At the r²SCAN+U level, Cu2Be7O9 (space group P-4b2) shows a computed smallest valence-to-conduction band separation at the same k-point of 1.75 eV. According to HSEsol, KTaS4 (space group P1) has a computed Eg of 2.04 eV.